- α-Zr5Si4, dilute Nb solute: r2SCAN Nb solution enthalpy -0.77 eV, enthalpy of dissolution per Nb atom at saturation -0.13 eV, Nb solute misfit volume ΔV -5.8 Å3
- Ti9C2N4 (P-3c1), dilute Nb solute: r2SCAN Nb solution enthalpy 0.02 eV, enthalpy of dissolution per Nb atom at saturation 0.02 eV, Nb solute misfit volume ΔV 2.1 Å3
- Hf3AlC (hafnium aluminum carbide) (Cmcm), dilute Nb solute: r2SCAN Nb solution enthalpy 0.11 eV, enthalpy of dissolution per Nb atom at saturation 0.28 eV, Nb solute misfit volume ΔV -4.0 Å3
- Zr6Ga2C (zirconium gallium carbide) (P2_1/c), dilute Nb solute: r2SCAN Nb solution enthalpy 0.29 eV, enthalpy of dissolution per Nb atom at saturation 0.29 eV, Nb solute misfit volume ΔV -5.2 Å3